Calculated properties

When Sr4Ag3Ga in Pmm2 is calculated with DFT-r2SCAN, the density is 4.904 g/cm³, the mean distance to the nearest neighbour is 3.072 Å, the lattice constant a is 4.429 Å, the lattice constant b is 4.782 Å, the lattice constant c is 11.89 Å and the mean distance from the Ag site to its 2 nearest neighbours is 2.857 Å.
We ran DFT-PBEsol on Fe₂Si₈As₃P₅ in P1 (ordering with P1 symmetry, 42% of pairs unlike) and found that its volume is 16.3 Å³/atom.
We ran DFT-PBEsol on AgAuIn₂Te₈ in P1̄ and found that its lattice constant a is 6.763 Å, its lattice constant b is 6.842 Å, its lattice constant c is 8.505 Å, its density is 7.742 g/cm³ and its mean distance to the nearest neighbour is 2.812 Å.
When MgHfN₂ in P3m1 is calculated with DFT (LDA), the shear modulus (Hill average) is 69.83 GPa, the Young's modulus (Hill average) is 186.7 GPa, the elastic constant C11 is 368.7 GPa, the elastic constant C12 is 129.9 GPa and the elastic constant C13 is 84.05 GPa.
When Ni₁₀CuPd in P6̄m2 is calculated with DFT-PBEsol, the density is 9.575 g/cm³, the mean distance to the nearest neighbour is 2.450 Å, the lattice constant a is 2.498 Å and the mean distance from the Ni site to its 12 nearest neighbours is 2.483 Å.
We ran WC on Fe3Co2PtNi6 in Pm and found that its net magnetic moment is 1.24 μB/atom.
We ran DFT-PBEsol on Ba₂Ca₂Hg₄BiSb₃ in Cm (cell parameters taken from Ba₂Ca₂Au₄BiSb₃) and found that its density of states within about 0.4 eV of the Fermi level is 0.447 states/eV per atom.
We ran DFT-PBEsol on Ag₃TlGa₂S₆ in I4̄ and found that its elastic Debye temperature is 224.8 K.
We ran MS-B86bl on SrMnPtAs₂ in F222 (remark: doubtful: it includes the strain energy of another functional's geometry) and found that its formation energy is -0.72 eV/atom.
When TiNbBi in P4/nmm is calculated with PET-OMat-S (machine-learned potential), the bulk modulus is 115 GPa.
When Ga3AlN3As in Pm is calculated with MGGAC, the calculated band gap is 0.00 eV.
When Zr2TiSe3Te3 in P3m1 (at 1.5 GPa) is calculated with MGGAC, the density of states within about 0.2 eV of the Fermi level is 0.207 states/eV per atom.
When In₂Ga₄TeS₃Se₂ in Cm (applied [010]–[001] shear of +4.5%) is calculated with r²SCAN+D3(BJ) (remark: doubtful), the hole mass (harmonic mean over directions) is 0.813 m_e.
When Fe2BiSbO8 in Immm is calculated with HSE12s, the largest spin moment on one atom is 2.673 μB.
We ran MACE-MPA-0 (machine-learned potential) on Mn13CoIr2 in P4/mmm and found that its formation energy is -0.11 eV/atom.
We ran DFT (LDA) on Mg2Sc2Ta in I4/mmm (remark: doubtful: it includes the strain energy of another functional's geometry) and found that its formation energy is 0.05 eV/atom.
We ran PBEsol+SOC on NpS in Fm3̄m and found that its net magnetic moment is 1.50 μB/atom.
We ran HSEsol on LiIrNiGa in F4̄3m and found that its density of states within about 0.2 eV of the Fermi level is 0.235 states/eV per atom and its mean Fermi velocity is 9.595 10⁵ m/s.
We ran MACE-MPA-0 (machine-learned potential) on NaBaSnNbO₆ in F4̄3m and found that its bulk modulus is 146 GPa.
When Sc₄IrCoFe₂ in R3̄m is calculated with MACE-MPA-0 (machine-learned potential), the volume is 15.9 Å³/atom.
We ran DFT-r2SCAN on SbS in P63/mmc and found that its bulk modulus is 69 GPa.
We ran r²SCAN+D3(BJ) on Al2B4N3As3 in Amm2 (on the lattice of Ga2B4N3As3) and found that its calculated band gap is 0.66 eV.
When Mn2Mo3Pt2Ni3 in P4/mmm (on the lattice of Mn2Fe3Pt2Ni3) is calculated with DFT-PBEsol, the density of states within about 0.2 eV of the Fermi level is 1.013 states/eV per atom, the spin polarisation near the Fermi level is -8.30 %, the shear modulus (Hill average) is 127.4 GPa, the Young's modulus (Hill average) is 333.2 GPa, the elastic constant C11 is 434.4 GPa and the elastic constant C12 is 130.2 GPa.
When BeZnSi2As4 in I-42m is calculated with MACE-MPA-0 (machine-learned potential), the elastic constant C44 is 49.96 GPa, the Poisson's ratio (Hill average) is 0.291, the longitudinal speed of sound in a polycrystal is 5.408 km/s, the transverse speed of sound in a polycrystal is 2.938 km/s and the elastic Debye temperature is 354.9 K.